{"compound": "Ti2Br3Cl5", "space_group": "P1", "method": "rSCAN", "remark": "doubtful: it includes the strain energy of another functional's geometry", "energy of mixing from TiCl4 and TiBr4 in the P2/c structure [meV/atom]": 2.049}
{"compound": "TiBr3Cl", "space_group": "P2", "method": "rSCAN", "remark": "doubtful: it includes the strain energy of another functional's geometry", "energy of mixing from TiCl4 and TiBr4 in the P2/c structure [meV/atom]": 1.233}